- Si(110) with H termination away from the reaction site, reaction Ge2H6(g) → GeH3* + GeH3* (dissociative adsorption; GeH3 goes to the Si atom and GeH3 to the Ge atom) at two bonded surface atoms (bare Si and bare Ge), cell cross-section 1.25 nm² parallel to the surface: transition-state theory on r2SCAN+rVV10 (remark: this method missed its lab check on barriers) log k (base 10, s⁻¹) referenced to the adsorbed state, T = 800 °C 10.2, log k (base 10, s⁻¹) referenced to the adsorbed state, T = 1000 °C 10.6
- Si(111):H with one H per top Si, etch step (*Si)2SiF2 + HF(g) + NH3(g) → (*Si)SiF3 + *SiH + NH3(g) (HF breaking the Si-Si back bond, with NH3 as the proton's relay; once the site has reacted with 1 HF), simulation cell with a 1.15 nm² cross-section parallel to the surface: transition-state theory on r2SCAN+rVV10 (remark: this method missed its lab check on barriers) log10 of the rate coefficient in s⁻¹ for crossing the activation barrier from an intermediate, 25 °C 2.1, log10 of the rate coefficient in s⁻¹ for crossing the activation barrier from an intermediate, 250 °C 6.9, log10 of the rate coefficient in s⁻¹ for crossing the activation barrier from an intermediate, 600 °C 9.6
- monoclinic ZrO2(-111) with a bridging hydroxyl coverage of 4.5 OH/nm², reaction O-Zr(NMe2)3* + O3 → O-Zr(NMe2)2(NMeCH2-OOOH)* (oxidant's insertion; following O-H* + Zr(NMe2)4 → O-Zr(NMe2)3* + HNMe2; the grafted Zr is bonded to two O of the surface), cell cross-section 1.33 nm² parallel to the surface: transition-state theory on rev-vdW-DF2//r2SCAN+rVV10 (remark: not checked against measurements; a higher saddle may lie on the way; a lower path may exist; an electron probably moves on adsorption; one determinant describes ozone poorly; the surface has already gained unpaired spins) log k (base 10, s⁻¹) referenced to the adsorbed state, T = 100 °C 1.9, log k (base 10, s⁻¹) referenced to the adsorbed state, T = 200 °C 4.4, log k (base 10, s⁻¹) referenced to the adsorbed state, T = 300 °C 6.1, log k (base 10, s⁻¹) referenced to the adsorbed state, T = 400 °C 7.3
- hydroxylated wurtzite ZnO(0001) surface with a bridging OH density of 5.6 nm⁻², reaction O-H* + WF6 → O-WF5* + HF (first ligand exchange), cell cross-section 1.08 nm² parallel to the surface: transition-state theory on RPBE//r2SCAN+rVV10 (remark: r2SCAN+rVV10 missed its lab check on barriers; a higher saddle may lie on the way; a more strongly bound state lies off this path; other bonds change too; the polar slab has an unscreened field) log k (base 10, s⁻¹) referenced to the adsorbed state, T = 100 °C -10.3, log k (base 10, s⁻¹) referenced to the adsorbed state, T = 200 °C -5.7, log k (base 10, s⁻¹) referenced to the adsorbed state, T = 300 °C -2.6, log k (base 10, s⁻¹) referenced to the adsorbed state, T = 400 °C -0.5
- H/Ge(110) at a coverage of one H on every top-layer Ge atom, etch step (*Ge)(*GeH)2GeH + H2O(g) + H2O(g) → (*Ge)(*GeH)2Ge(OH) + H2(g) + H2O(g) (H2O replacing H, with a second H2O as the proton's relay), computational cell spanning 1.36 nm² in the surface plane: transition-state theory on HSE06-D3(BJ)//r2SCAN+rVV10 with a ωB97M-V cluster correction (remark: r2SCAN+rVV10 missed its lab check on barriers) decadic logarithm of the barrier-crossing rate constant in s⁻¹ from the adsorbed state at 25 °C -21.8, decadic logarithm of the barrier-crossing rate constant in s⁻¹ from the adsorbed state at 250 °C -8.4, decadic logarithm of the barrier-crossing rate constant in s⁻¹ from the adsorbed state at 600 °C -1.4
- hydroxylated α-cristobalite SiO2(101) with 4.9 single silanols per nm², reaction O-SiMe3* + O3 → O-SiMe2(OOOMe)* (oxidant's insertion; following O-H* + SiMe3(NMe2) → O-SiMe3* + HNMe2; the grafted Si is bonded to one O of the surface), cell cross-section 1.63 nm² parallel to the surface: transition-state theory on r2SCAN+rVV10 (remark: not checked against measurements; one determinant describes ozone poorly) log k (base 10, s⁻¹) referenced to the adsorbed state, T = 300 °C 2.5, log k (base 10, s⁻¹) referenced to the adsorbed state, T = 400 °C 3.8
- clean (11-20) surface of InN, reaction Be (adatom) + In (top layer) → Be (top layer) + In (adatom) (an adatom's exchange into the top layer), cell cross-section 1.40 nm² parallel to the surface: transition-state theory on RPBE//r2SCAN+rVV10 (remark: not checked against measurements) log₁₀ of the first-order rate constant for barrier crossing at 400 °C, in s⁻¹ 9.6, log₁₀ of the first-order rate constant for barrier crossing at 550 °C, in s⁻¹ 10.2, log₁₀ of the first-order rate constant for barrier crossing at 700 °C, in s⁻¹ 10.6
- hydroxylated alpha-Al2O3 (0001) surface with 15.3 bridging OH groups per square nanometre, reaction O-H* + ZrCl4 → O-ZrCl3* + HCl (first ligand exchange), cell cross-section 1.37 nm² parallel to the surface: transition-state theory on HSE06-D3(BJ)//r2SCAN+rVV10 (remark: r2SCAN+rVV10 missed its lab check on barriers) log k (base 10, s⁻¹) referenced to the adsorbed state, T = 100 °C -1.3, log k (base 10, s⁻¹) referenced to the adsorbed state, T = 200 °C 1.8, log k (base 10, s⁻¹) referenced to the adsorbed state, T = 300 °C 3.8, log k (base 10, s⁻¹) referenced to the adsorbed state, T = 400 °C 5.2
- β-Si3N4(0001), surface coverage 6.0 NH2 nm⁻² and 6.0 NH nm⁻², reaction N-Hf(C5H5)(NMe2)2* + N2H4 → N-Hf(C5H5)(NMe2)(NHNH2)* + HNMe2 (co-reactant's ligand exchange; following N-H* + HfCp(NMe2)3 → N-Hf(C5H5)(NMe2)2* + HNMe2; the grafted Hf is bonded to one NH of the surface), cell cross-section 1.50 nm² parallel to the surface: transition-state theory on HSE06-D3(BJ)//r2SCAN+rVV10 (remark: r2SCAN+rVV10 missed its lab check on barriers) log k (base 10, s⁻¹) referenced to the adsorbed state, T = 300 °C 4.8, log k (base 10, s⁻¹) referenced to the adsorbed state, T = 400 °C 5.9
- clean (10-10) surface of AlN, reaction Al(CH3)3(g) → Al(CH3)2* + CH3* (dissociative adsorption; Al(CH3)2 goes to the N atom and CH3 to the Al atom) at two bonded surface atoms (bare Al and bare N), cell cross-section 1.23 nm² parallel to the surface: transition-state theory on RPBE//r2SCAN+rVV10 (remark: r2SCAN+rVV10 missed its lab check on barriers) log k (base 10, s⁻¹) referenced to the adsorbed state, T = 1100 °C 12.0, log k (base 10, s⁻¹) referenced to the adsorbed state, T = 1350 °C 12.0, log k (base 10, s⁻¹) referenced to the adsorbed state, T = 1600 °C 12.1
- bare TiN(100), reaction Si2Cl6 → SiCl3* + SiCl3* (dissociative adsorption; SiCl3 = trichlorosilyl), 1.16 nm² cell: transition-state theory on rev-vdW-DF2//r2SCAN+rVV10 (remark: r2SCAN+rVV10 missed its lab check on barriers) log k (base 10, s⁻¹) referenced to the adsorbed state, T = 100 °C 6.1, log k (base 10, s⁻¹) referenced to the adsorbed state, T = 200 °C 7.5, log k (base 10, s⁻¹) referenced to the adsorbed state, T = 300 °C 8.4, log k (base 10, s⁻¹) referenced to the adsorbed state, T = 400 °C 9.1
- hydroxylated monoclinic HfO2(-111), with 2.3 terminal OH and 2.3 bridging OH per nm², reaction O-H* + AlMe2Cl → O-AlMeCl* + CH4 (first ligand exchange), calculated in a cell of 1.31 square nanometers: transition-state theory on RPBE//r2SCAN+rVV10 (remark: r2SCAN+rVV10 missed its lab check on barriers) decadic logarithm of the unimolecular rate constant (s⁻¹) for reaction of the adsorbed complex at 100 °C 6.0, decadic logarithm of the unimolecular rate constant (s⁻¹) for reaction of the adsorbed complex at 200 °C 7.5, decadic logarithm of the unimolecular rate constant (s⁻¹) for reaction of the adsorbed complex at 300 °C 8.5, decadic logarithm of the unimolecular rate constant (s⁻¹) for reaction of the adsorbed complex at 400 °C 9.2
- hydroxylated β-Ga2O3(010), with 5.8 terminal OH and 5.8 bridging OH per nm², etch step *Ga + *OH + HF(g) → *Ga-F + H2O(g) (HF turning OH into H2O), 1.37 nm² cell: transition-state theory on r2SCAN+rVV10 (remark: not checked against measurements; the products lie above the transition state) decadic logarithm of the barrier-crossing rate constant in s⁻¹ from the adsorbed state at 25 °C 10.0, decadic logarithm of the barrier-crossing rate constant in s⁻¹ from the adsorbed state at 250 °C 11.2, decadic logarithm of the barrier-crossing rate constant in s⁻¹ from the adsorbed state at 600 °C 11.9
- OH-covered bixbyite Y2O3(111), bridging OH site density 3.1 per nm², reaction O-H* + HfCl4 → O-HfCl3* + HCl (first ligand exchange), cell cross-section 1.94 nm² parallel to the surface: transition-state theory on RPBE//r2SCAN+rVV10 (remark: r2SCAN+rVV10 missed its lab check on barriers; a barrierless path may exist; a lower path may exist; the products lie above the transition state; the saddle may be that of another motion) log k (base 10, s⁻¹) referenced to the adsorbed state, T = 100 °C -3.0, log k (base 10, s⁻¹) referenced to the adsorbed state, T = 200 °C 0.6, log k (base 10, s⁻¹) referenced to the adsorbed state, T = 300 °C 2.9, log k (base 10, s⁻¹) referenced to the adsorbed state, T = 400 °C 4.5
- 4H-SiC(0001), with one H on each top Si atom, reaction Si-H* + HfCl4 → Si-HfCl3* + HCl (ligand exchange on a hydrogen-ended surface), cell cross-section 0.98 nm² parallel to the surface: transition-state theory on ωB97M-V//r2SCAN+rVV10 (remark: not checked against measurements; on the hexagonally stacked one of this polytype's two terraces) log k (base 10, s⁻¹) referenced to the adsorbed state, T = 300 °C -12.8, log k (base 10, s⁻¹) referenced to the adsorbed state, T = 400 °C -9.0
- otherwise H-covered Si(001)-2×1, with one Ga atom as the first atom's partner in its dimer, reaction Cl* + H* → HCl(g) (recombinative desorption) at neighbouring atoms of two dimers in one row (Si-Cl and Si-H), no H on Ga, 2.36 nm² cell: transition-state theory on RPBE//r2SCAN+rVV10 (remark: r2SCAN+rVV10 missed its lab check on barriers; a lower path may exist; the products lie above the transition state) log₁₀ of the first-order rate constant for barrier crossing at 400 °C, in s⁻¹ -5.8, log₁₀ of the first-order rate constant for barrier crossing at 600 °C, in s⁻¹ -1.3, log₁₀ of the first-order rate constant for barrier crossing at 800 °C, in s⁻¹ 1.5, log₁₀ of the first-order rate constant for barrier crossing at 1000 °C, in s⁻¹ 3.5
- Nb(110) at a terrace loading of 0.8 Br/nm², etch step *NbBr3 + *Br → NbBr4(g) (the Nb is an adatom, and takes Br from the terrace), simulation cell with a 1.23 nm² cross-section parallel to the surface: transition-state theory on rev-vdW-DF2//r2SCAN+rVV10 (remark: not checked against measurements; the products lie above the transition state; the saddle may be that of another motion) log10 of the barrier-crossing rate constant in s⁻¹ at 25 °C 4.3, log10 of the barrier-crossing rate constant in s⁻¹ at 250 °C 7.7, log10 of the barrier-crossing rate constant in s⁻¹ at 600 °C 9.5
- GaN(10-10), with one F on each top Ga and one H on each top N, etch step *GaF + *N + HF(g) + H2O(g) → *GaF-F + *N-H + H2O(g) (HF splitting its H-F bond over GaF and N, with H2O as the proton's relay), simulation cell with a 0.99 nm² cross-section parallel to the surface: transition-state theory on HSE06-D3(BJ)//r2SCAN+rVV10 (remark: not checked against measurements) common logarithm of the elementary-step rate constant in s⁻¹ at 25 °C, referenced to the adsorbed state -29.8, common logarithm of the elementary-step rate constant in s⁻¹ at 250 °C, referenced to the adsorbed state -12.3, common logarithm of the elementary-step rate constant in s⁻¹ at 600 °C, referenced to the adsorbed state -3.0
- otherwise clean Si(001)-2×1, reaction Cl* + H* → HCl(g) (recombinative desorption) at neighbouring atoms of two dimers in one row (Si-Cl and Sn-H), 2.36 nm² cell: transition-state theory on HSE06-D3(BJ)//r2SCAN+rVV10 (remark: r2SCAN+rVV10 missed its lab check on barriers; a state with two lone dangling bonds may have a lower, spin-polarized form; the saddle may be that of another motion) log₁₀ of the first-order rate constant for barrier crossing at 400 °C, in s⁻¹ 0.8, log₁₀ of the first-order rate constant for barrier crossing at 600 °C, in s⁻¹ 3.8, log₁₀ of the first-order rate constant for barrier crossing at 800 °C, in s⁻¹ 5.7, log₁₀ of the first-order rate constant for barrier crossing at 1000 °C, in s⁻¹ 7.0
- clean Si(001)-(2×1) with a top layer of Sb, reaction In (adatom) + Sb (top layer) → In (top layer) + Sb (adatom) (an adatom's exchange into the top layer), cell cross-section 2.36 nm² parallel to the surface: transition-state theory on HSE06-D3(BJ)//r2SCAN+rVV10 (remark: not checked against measurements; its electronic state is in doubt) log₁₀ of the first-order rate constant for barrier crossing at 400 °C, in s⁻¹ 2.1, log₁₀ of the first-order rate constant for barrier crossing at 600 °C, in s⁻¹ 4.4, log₁₀ of the first-order rate constant for barrier crossing at 800 °C, in s⁻¹ 5.7, log₁₀ of the first-order rate constant for barrier crossing at 1000 °C, in s⁻¹ 6.7
- W(110) at a terrace loading of 3.5 Br/nm², etch step *WBr + *Br → WBr2(g) (the W is an adatom, and takes Br from the terrace), simulation cell with a 1.13 nm² cross-section parallel to the surface: transition-state theory on rev-vdW-DF2//r2SCAN+rVV10 (remark: not checked against measurements; a higher saddle may lie on the way; its electronic state is in doubt; the products lie above the transition state) log10 of the barrier-crossing rate constant in s⁻¹ at 25 °C 6.6, log10 of the barrier-crossing rate constant in s⁻¹ at 250 °C 9.3, log10 of the barrier-crossing rate constant in s⁻¹ at 600 °C 10.7